When SnSiAs2S2 (space group P1, #1) is calculated with vdW-DF2 (remark: doubtful: the cell and its end members may not have kept one structure), the enthalpy of mixing ΔH_mix from the P-1 end members SiAsS and SnAsS is 4.084 meV/atom.